When LaNiAu$_2$ [Cmcm] is calculated with r2SCAN meta-GGA, the quadrupole coupling size (Ni) is 20.5 MHz and the highest NQR line (Ni) is 10.3 MHz.
When Ba2CuHfSe5 [Cmc21] is calculated with r2SCAN+rVV10, the quadrupole coupling size (Hf) is 1197 MHz and the highest NQR line (Hf) is 253 MHz.